Calculated properties

r²SCAN run on B2BeO4 [R-3] finished: theoretical energy gap = 8.28 eV
r²SCAN run on CuLaTe2 [P2_1/c] finished: magnetization M = 0.00 Bohr magnetons per atom
r2SCAN+rVV10 run on F4InLi (010) surface [Pbcn] finished: depth of the valence band maximum below the vacuum level in semilocal DFT = 9.48 eV, electron affinity (semilocal DFT) = 4.30 eV
PBEsol run on Si: the Si(001) surface with 1 Al and 2 O added, structure 96a708 finished: relative energy (starting structure = 0) = -2.00 eV
GGA-PBE run on hydrogen in iridium with 100 ppm added palladium under an applied −0.6 GPa at 480 °C (remark: positive pressure is hydrostatic tension) finished: E_mig = 0.457 eV, binding energy of the trap = 0.180 eV
GGA-PBE run on BePt2Zn [Fm-3m] finished: D_calc = 14.60 g/cm3, formation energy ΔE_cp relative to the most competing phases = 121 meV per atom, energy of cohesion = 4.51 eV/atom, density of states at the Fermi level = 0.55 per eV per atom
GGA-PBE run on Pb3Y5 [P6_3/mcm] finished: D_calc = 7.46 g/cm3, formation energy ΔE_cp relative to the most competing phases = -80 meV per atom, energy of cohesion = 4.32 eV/atom, density of states at the Fermi level = 0.60 per eV per atom
band alignment (HSE06, as a correction to r2SCAN+rVV10) run on CuPbS3Y (010) surface [Pnma], against: CdTe finished: HSE06 conduction band offset relative to CdTe = 1.44 eV, valence-band discontinuity ΔE_v seen by holes from CdTe (HSE06 hybrid functional) = -0.53 eV, lowest carrier injection barrier from CdTe calculated with the HSE06 hybrid functional = -0.53 eV
vdW-DF3-opt2 run on NaAs4O6Cl [R3m] finished: D_calc = 3.61 g/cm3, formation energy ΔE_cp relative to the most competing phases = 42 meV per atom
RPBE with the computational hydrogen electrode run on Pd3Au/Pd(111) (ε = −2%) finished: overpotential for O₂ reduction = 0.540 V, HER overpotential η_HER = 0.24 V
r²SCAN run on AuSiTm [P-6m2] finished: average volume per atom = 19.3 A^3/atom
HSE run on O12W3Y2 [R32] finished: theoretical lowest direct bandgap = 6.22 eV
r2SCAN, with faces that a learned potential relaxed and DFT didn't run on monoclinic EuHO2 finished: 5 nm particle formation energy from slabs optimized with a machine learning potential rather than DFT = -2.335 eV/atom
TASK run on I5In3Sn [P-3m1] finished: theoretical TASK lowest direct band gap minus fundamental band gap = 0.00 eV
r²SCAN run on Fe2H15La3 [R3m] finished: D_calc = 4.76 g/cm3, energy of cohesion = 3.25 eV/atom
the study of a defect (r2SCAN+rVV10, against HSE06's band edges) run on β-CuI [P6_3mc], I-site Te finished: defect formation enthalpy at mid-gap E_F under the growth conditions most favourable to the defect = -0.06 eV